First-principles data

When wurtzite ZnS doped with 33.3% Ca on the cation sites (zero external stress, random alloy modelled by one Zn32Ca16S48 SQS) is calculated with r2SCAN+rVV10, the average effective coordination number of Zn is 3.9, the mean bond length around Zn is 2.350 Å, the average effective coordination number of Ca is 4.4, the mean bond length around Ca is 2.710 Å, the average effective coordination number of S is 3.6 and the mean bond length around S is 2.412 Å.

When single-layer SnS-type PbSnTe2 with upper Sn/Te and lower Pb/Te atoms (uniform polarization switching, lattice not relaxed, at the highest-energy point of the path) is calculated with r2SCAN+rVV10 (remark: not checked against measurements), the shortest Pb–Te bond length for 5-coordinate Pb is 2.97 Å, the longest Pb-Te distance for 5-coordinate Pb is 3.29 Å, the shortest Sn–Te bond length for 5-coordinate Sn is 2.92 Å and the longest Sn-Te distance for 5-coordinate Sn is 3.39 Å.

We ran TASK on nitrogen on the oxygen site near the interface of SiO2 on polar-face GaN (6.0 Å from the N-face GaN (000-1) interface (interface 2) into the amorphous SiO2, bonded to 2 Si) (remark: one site in one model; includes a wider rearrangement of the stack; not converged with the cell's size; the same calculation in HSE06 missed its lab check) and found that its Et − Ev (+3/+2), GaN is 0.29 eV and its Et − Ev (+2/0), GaN is 0.63 eV.

We ran LAK on r2SCAN geometries on a Ga atom (bonded to 4 O; 3.94 Å from the defect) at an O vacancy holding one H (charge +1; as H on metal; the missing O was bonded to 1 Ga and 3 Zn; nearest metals Zn at 1.9 Å, Zn at 1.9 Å, Ga at 2.0 Å, Zn at 2.4 Å and Zn at 3.7 Å) in Ga-Zn-O in the amorphous phase (Ga:Zn at. ratio 1:1) (remark: such values missed their lab check; a learned potential made the glass) and found that its nuclear quadrupole coupling constant C_Q of ⁷¹Ga is -17.1 MHz.

We ran r2SCAN meta-GGA on a Zn atom (bonded to 4 O at 1.91 to 2.04 Å) in amorphous 2:1:3 indium-gallium-zinc oxide (defect-free quenched configuration #5) (remark: such values missed their lab check; a learned potential made the glass) and found that its ⁶⁷Zn quadrupolar coupling constant C_Q is -19.6 MHz and its EFG asymmetry parameter η is 0.41.

We ran HSE06 on r2SCAN geometries on a Ga atom (bonded to 4 O; 3.09 Å from the defect) at interstitial H (charge -1; as a hydroxyl; nearest metals In at 2.6 Å, In at 2.6 Å, In at 2.6 Å, Ga at 2.7 Å and Zn at 2.9 Å) in amorphous 5:1:6 indium-gallium-zinc oxide (remark: such values missed their lab check; a learned potential made the glass; it may ionize in a larger cell; metals trap two of the electrons, and in HSE06 such forms are almost never as stable as charge +1; includes a lasting rearrangement of the glass; the sign means little, as η is near 1) and found that its nuclear quadrupole coupling constant C_Q of ⁷¹Ga is 23.4 MHz.

We ran r2SCAN meta-GGA on hydrogen interstitial defect in amorphous In-Sn-Zn oxide of metal composition In:Sn:Zn = 4:1:1 (charge: -1, H–In bonds: 1.75 Å and 1.91 Å, nearest O to H: 2.59 Å) (remark: a learned potential made the glass; this method's wavenumbers just missed their lab check) and found that its largest harmonic wavenumber of the hydrogen vibrations is 1805 cm-1 and its q_Bader(H) is -0.38 e.

When the reaction H2O* → OH* + H* on Ir(111) precovered with 1.9 (MeCp) per nm² (1.61 nm² cell) is calculated with optB88-vdW//rev-vdW-DF2 (remark: the same calculation in rev-vdW-DF2 missed its lab check on clean surfaces' barriers; it binds differently on the clean surface; the clean surface's cell may differ in width), the ΔETS relative to the clean surface (gas-phase reference for both) is 0.00 eV.

When a layer of atomic H on the stepped Ru(10-15) surface (9.9 H atoms/nm²) is calculated with r2SCAN+rVV10 on rescaled rev-vdW-DF2 geometries (remark: the same calculation in rev-vdW-DF2 missed its lab check on pure metals), the mean adsorption energy per adsorbed H atom w.r.t. ½ H2 in the gas phase, negative if exothermic is -0.68 eV.

When a surface Al atom (bonded to 3 N and F; 1.8 Å below the adsorbate-free surface's top heavy atom) beside intact adsorbed acetic acid on AlN(0001), with three F for every four top Al atoms (coverage 1.00 per nm²) is calculated with HSE06 ΔSCF on r2SCAN+rVV10 geometries (remark: its lab check passed, but had no case like this; the slab has an unscreened polarization field; the slab's own field lowers the top's lines by roughly 0.55 eV against the substrate's; a bond of the surface opens), the XPS chemical shift of Al 2p3/2 from the substrate component is 0.93 eV.

When H interstitial defect in a low-density amorphous InGaZnO4 network (5.24 g cm⁻³) (charge +1, hydroxyl configuration, O coordinated to Zn at 1.90 Å and In at 2.14 Å, second-nearest O to H at 2.15 Å) is calculated with r2SCAN meta-GGA (remark: a learned potential made the glass; this method's wavenumbers just missed their lab check), the ν_O-H (harmonic) is 3623 cm-1, the r(O–H) is 0.972 Å and the q_Bader(H) is 0.62 e.

We ran r2SCAN meta-GGA on the 78 O atoms in In-Zn-O in the amorphous phase (In:Zn at. ratio 1:5) (defect-free quenched configuration #3) (remark: not checked against measurements; a learned potential made the glass) and found that its rms deviation of per-atom initial-state O 1s shifts from their mean is 0.29 eV, its initial-state min(EB) − ⟨EB⟩ for O 1s is -0.73 eV and its ΔBE_max(O 1s) (initial-state approximation, referenced to the site average) is 0.75 eV.